* HfTiB2 (P4/mmm), on the lattice of HfTiC2: DFT-PBE near-Fermi-level density of states (DOS, window half-width ≈ 0.2 eV) 0.501 states/eV per atom, average band velocity magnitude at E$_F$ 6.697 10⁵ m/s
* Pt2Si (I4/mmm), at 4 GPa: DFT (r2SCAN) near-Fermi-level density of states (DOS, window half-width ≈ 0.2 eV) 0.236 states/eV per atom, average band velocity magnitude at E$_F$ 11.11 10⁵ m/s, polarization-averaged intraband plasma energy 7.434 eV, free-carrier plasma energy in the ab plane 6.201 eV, unscreened plasma frequency along c 9.427 eV, orientationally averaged ρλ figure of merit 10.84 10⁻¹⁶ Ω m²
* orthorhombic C1 Nb1 Si1 W1 (#25): DFT (r2SCAN) near-Fermi-level density of states (DOS, window half-width ≈ 0.2 eV) 0.430 states/eV per atom, average band velocity magnitude at E$_F$ 4.180 10⁵ m/s, polarization-averaged intraband plasma energy 4.385 eV, orientationally averaged ρλ figure of merit 14.11 10⁻¹⁶ Ω m²
* rock salt titanium carbide (#225): DFT-PBE near-Fermi-level density of states (DOS, window half-width ≈ 0.2 eV) 0.151 states/eV per atom, average band velocity magnitude at E$_F$ 5.642 10⁵ m/s, polarization-averaged intraband plasma energy 3.567 eV, orientationally averaged ρλ figure of merit 23.66 10⁻¹⁶ Ω m²